Calculations on PdMgGd (P-62m) with DFT (r2SCAN) yield a G-modulus of 23 GPa and a Young's modulus of 62 GPa. With DFT (r2SCAN), we obtain for perovskite MgKF3 (Pm-3m) a G-modulus of 51 GPa and a Young's modulus of 127 GPa. As measured, it has a shear modulus of 48.86 GPa (cubic perovskite, 298 K, Hill average of single-crystal elastic constants, ultrasonic pulse). With DFT (r2SCAN), we obtain for InReZr2 (P4/mmm) a G-modulus of 66 GPa and a Young's modulus of 170 GPa. Calculations on ThSiTe (I4/mmm) with r2SCAN+rVV10 yield a G-modulus of 47 GPa and a Young's modulus of 119 GPa. Calculations on Sn2CuCoZr2 (P3m1) with DFT (r2SCAN) yield a G-modulus of 69 GPa and a Young's modulus of 173 GPa. With r2SCAN+rVV10, we obtain for HgGeTe (Pnma) a G-modulus of 17 GPa and a Young's modulus of 45 GPa. With DFT (r2SCAN), we obtain for Ga3Co3Ge (R-3m) a G-modulus of 76 GPa and a Young's modulus of 198 GPa. With DFT (r2SCAN), we obtain for CoLa8BaSi6O26 (P3) a G-modulus of 47 GPa and a Young's modulus of 124 GPa. Calculations on LiNbO3-type SnMgO3 with DFT (r2SCAN) yield a G-modulus of 99 GPa and a Young's modulus of 250 GPa. With DFT (r2SCAN), we obtain for Al2Zr3N (P4132) a G-modulus of 92 GPa and a Young's modulus of 228 GPa. Calculations on V2C (P-3m1) with DFT (r2SCAN) yield a G-modulus of 98 GPa and a Young's modulus of 258 GPa. Calculations on Sn2CdMgAs4 (I-4) with r2SCAN+rVV10 yield a G-modulus of 25 GPa and a Young's modulus of 65 GPa.